Calculated properties

elementary step H₂O* + Cl* → HCl* + OH* on Mo(110) by RPBE//rev-vdW-DF2 (remark: the saddle is mainly another motion than the bond's breaking) → activation barrier from the separately adsorbed reactants 1.35 eV
the reaction CH3C(C)C(CH3)CO* + O* → CH2C(C)C(CH3)CO* + OH* on Ru(10-15) by r²SCAN+rVV10//rev-vdW-DF2 (remark: the same calculation in rev-vdW-DF2 missed its lab check) → activation barrier from the separately adsorbed reactants 1.26 eV
elementary step CHCHC* + O* → CCHC* + OH* on Rh(111) by rev-vdW-DF2 (remark: this method missed its lab check) → activation barrier from the separately adsorbed reactants 1.54 eV
surface step SiH₄* + F* ⟶ SiH₃* + HF* on RuSi(110) with the CsCl structure and mixed Ru/Si termination by RPBE//rev-vdW-DF2 → activation barrier from the separately adsorbed reactants 1.36 eV